r²SCAN run on orthorhombic Ta-Nb-Pd compound Ta10NbPd in Cmmm, no. 65 finished: shear modulus = 73 GPa, Young's modulus = 195 GPa
r2SCAN+rVV10 run on monoclinic NH4Mo5S10·2NH3 in Pm, no. 6 finished: volume = 14.6 Å³ per atom
r²SCAN run on Fe4GaAl3 in Cmmm finished: theoretical band gap = 0.00 eV
GGA-PBEsol run on VMoC in Pna21 finished: volume = 11.4 Å³ per atom
r2SCAN+rVV10 run on monoclinic cobalt gallium antimonide Co2GaSb in P21, no. 4 finished: bulk modulus = 134 GPa
r²SCAN run on orthorhombic LiCu2PS4 in Pmn21, no. 31 finished: density = 3.40 g/cm³, energy above competing phases = -7 meV/atom, cohesive energy = 3.69 eV/atom
the study of doping limits (r2SCAN, against HSE06's band edges) run on Cd11Si4O18F2 in P4mm finished: n-type doping limit below the conduction-band bottom = -0.49 eV
HSE06 run on Li12WMo5O24 in P1 finished: net moment = 0.00 μB per atom
r²SCAN run on monoclinic Cs-Ta-Ga-Bi compound CsTa13GaBi4 in P2/m, no. 10 finished: density = 12.30 g/cm³, energy above competing phases = 67 meV/atom, cohesive energy = 6.16 eV/atom, states at Fermi level = 0.81 per eV per atom
r2SCAN+U run on tetragonal TiGeVO6 in P42nm, no. 102 finished: net moment = 0.00 μB per atom
r²SCAN run on B2 CoAl in Pm-3m finished: spin polarisation of the current, negative for the minority spin = 0.00 %, lowest plasma frequency of any direction = 4.28 eV, highest plasma frequency of any direction = 4.28 eV, resistivity times mean free path = 19.5 10⁻¹⁶ Ω m², resistivity times mean free path, along the best axis = 19.5 10⁻¹⁶ Ω m², resistivity times mean free path, along the worst axis = 19.5 10⁻¹⁶ Ω m²
r²SCAN run on monoclinic iridium beryllium silicide Ir2BeSi in P21, no. 4 finished: theoretical band gap = 0.00 eV